First-principles data

1. gas-phase reaction La(NHtBu)3 → La(NHtBu)2 + NHtBu: PBE0-D3(BJ) La-N distance to the leaving ligand in the reactant 2.284 Å, total Wiberg-Mayer bond order to the leaving ligand 1.01, relaxed force constant of the bond that breaks 176 N/m, Bader charge on the leaving ligand in the reactant -0.67 e, electronic dissociation energy to unrelaxed fragments 371 kJ/mol
2. isolated neutral O–Ta atom pair, lowest electronic state found, classical scattering by the repulsive part of the potential, O striking Ta at rest, by laboratory energy: scalar-relativistic r2SCAN (remark: not checked against measurements) nuclear stopping cross section (at 109 eV) 43.8 eV Å², nuclear stopping cross section (at 327 eV) 83.5 eV Å², nuclear stopping cross section (at 1088 eV) 147 eV Å², nuclear stopping cross section (at 3265 eV) 215 eV Å²
3. Al₂O₃/4H-SiC(0001) stack, Al atom (bonded to 4 O at 1.78 to 1.86 Å; 5.3 Å into the amorphous Al2O3 from the interface at the C face (000-1) of 4H-SiC) in a stack: HSE06 (remark: one small model of the interface) intrinsic-atomic-orbital (IAO) charge of Al (ground state) 1.36 e
4. amorphous oxide with a metal composition of In:Ga:Zn = 1:1:4, O atom (bonded to 1 In and 3 Zn; 2.92 Å from the defect) at an O vacancy (charge 0; the missing O was bonded to 4 Zn; nearest metals Zn at 1.5 Å, Zn at 1.8 Å, Zn at 1.9 Å, Zn at 3.2 Å and Zn at 3.3 Å): r2SCAN (remark: not checked against measurements; a learned potential made the glass; with the core hole its sign may differ) initial-state O 1s binding-energy shift (relative to its element's mean in the defect-free film) -0.42 eV, initial-state O 1s binding-energy shift (relative to the same atom without the defect) -0.19 eV
5. amorphous InGaZnO₄ surface with an OH density of 6.9 nm⁻², etch step *Ga + *OH + HF(g) + HF(g) → *Ga-F + HF(g) + H2O(g) (HF turning OH into H2O, with a second HF as the proton's relay, with its F going to Ga), 1.16 nm² cell: r2SCAN+rVV10 (remark: one patch of a glass that a learned potential made; the saddle covers only a later part of the step; the surface is metastable, as it has a lower form) Bader charge of the reacting O atom at the transition state -1.27 e, Bader charge of the reacting Ga atom at the transition state 1.97 e
6. monoclinic HfO2 (space group P21/c), Cu on Hf's site, charge +1, spin 1, about C1 symmetry, nucleus: O with 3 Hf at 2.03 to 2.17 Å, 2.82 Å from the atom with the most spin: DD-PBE0 on HSE06 geometries (remark: a lower, rearranged state exists; the ground state is unsure) isotropic ¹⁷O hyperfine coupling a -2.48 MHz, axial ¹⁷O hyperfine coupling b (A∥ = a + 2b) -2.65 MHz, quadrupole coupling eQVzz/h of ¹⁷O 1.72 MHz, net spin on the atom (in its Voronoi cell) 0.028 electrons
7. freestanding HfO₂ membrane with (-111) faces and 6 cation layers, derived from the monoclinic P21/c polymorph, bare, doped with 1 Al for Hf and 1 F for O per 44 Å² cell, dopants in the middle layers: r2SCAN on r2SCAN+rVV10 geometries (remark: not checked against measurements) solution energy (taking up corundum and HF and giving off monoclinic HfO2 and H2O) 0.475 eV per Al, magnitude of the change on doping in the vacuum-level step 0.07 eV
8. orthorhombic HfAl intermetallic (space group Cmcm, No. 63), Hf interstitial: PBEsol (remark: the same calculation in r2SCAN missed its lab check on diffusion in compounds; its lowest form is Hf on Al's site plus Al interstitial) migration barrier (along a) 1.53 eV, activation energy of diffusion, formation plus migration (along a, stoichiometric crystal at 300 °C) 5.31 eV, saddle-point energy relative to the unreconstructed defect (along a) 1.37 eV, migration barrier (along c) 1.20 eV, activation energy of diffusion, formation plus migration (along c, stoichiometric crystal at 300 °C) 4.98 eV, migration barrier counted from the lowest metastable state on its path (along c) 1.04 eV
9. Bi/Li-substituted SrTiO₃ in the perovskite structure (1 Sr-site Bi and 1 Sr-site Li per 4 f.u.), lowest arrangement found, stress-free, space group Pm: HSE06 on r2SCAN+rVV10 geometries (remark: not checked against measurements) calculated band gap 3.88 eV
10. Gd in place of Hf at the head-to-tail 90° domain wall on (011) in polar orthorhombic (Pca21) HfO2, a twin that exchanges b and c, by the operation (a,c,b), charge -1, defect at (0, 0, 0) of the non-polar parent's cell, one defect per 74 Å² of wall: HSE06 on r2SCAN+rVV10 geometries (remark: not checked against measurements; the periodic cell distorts the wall's potential step; uncorrected for its images' field, which can attract the wall) size of its energy difference between the two domains 0.000 eV
11. oxygen interstitial defect in a-Ga-Zn-O, Ga/Zn = 1/2, at a site where it rests at charge 0 as a peroxide ion, with O bonded to Zn at 1.97 Å, Zn at 2.04 Å, Zn at 2.20 Å, and O bonded to Zn at 2.01 Å, Ga at 2.20 Å, Zn at 2.50 Å: HSE06 (remark: a learned potential made the glass; not checked against measurements, and a related check on crystals missed; one site in one model; includes a lasting rearrangement of the glass) transition level above valence band (0/-2) 1.88 eV
12. amorphous SiOCN containing 11 atomic percent hydrogen (modeled as Si₄₀O₄₀N₁₈C₁₀H₁₄), one NH3 molecule, at one cell's lowest site, centred 2.4 Å from the nearest atom of the undisturbed glass, closest contact H to O 2.04 Å, at rest: r2SCAN+rVV10 (remark: the glass is a bond-switching model) Bader charge of the molecule 0.06 e, longest bond length in the molecule 1.026 Å, largest displacement of an atom of the glass 0.31 Å, strain energy of the glass 0.79 eV
13. Ga-Zn-O in the amorphous phase (Ga:Zn at. ratio 5:1), O atom (bonded to 2 Ga and 1 Zn at 1.88 to 1.99 Å), defect-free, quenched sample 2: r2SCAN with semicore states (remark: such values missed their lab check; a learned potential made the glass) quadrupole coupling C_Q of ¹⁷O 2.96 MHz
14. tetragonal (P42/nmc) ZrO2 with Al on 6.25% of the cation sites and compensating vacancies on 1.56% of the O sites, with the dopants filling adjacent cation planes in turn, normal to the polar phase's b axis, stress-free, Zr30Al2O63 cell: r2SCAN+rVV10 (remark: not checked against measurements) shortest edge of the pseudocubic cell 5.071 Å, middle edge of the pseudocubic cell 5.078 Å, longest edge of the pseudocubic cell 5.130 Å
15. gas-phase reaction SiH3OCH(CH3)2 → SiH3OCHCH3 + CH3: ωB97M(2)//PBE0-D3(BJ) (remark: not checked against measurements) reaction enthalpy at 298 K 368.9 kJ/mol
16. amorphous SiO2 with 4.1 OH per nm², reaction O-H* + Ru(EtCp)2 → O-Ru(EtCp)* + EtCpH (Ru(EtCp)2 = bis(ethylcyclopentadienyl)ruthenium) at a full inhibitor layer of 1,3-dimethylimidazol-2-ylidene (bound by IMe + H* → C5H9N2*; 0.7 per nm²), 1.45 nm² cell: optB88-vdW//r2SCAN+rVV10 (remark: not checked against measurements; one patch of a glass that a learned potential made; the slab has a lower form) transition-state energy (relative to the separated reactants) 0.65 eV, activation barrier (from the adsorbed state) 1.86 eV, reaction energy (from the separated reactants to the adsorbed products) -0.33 eV, reaction energy (from the separated reactants to the separated products) 1.54 eV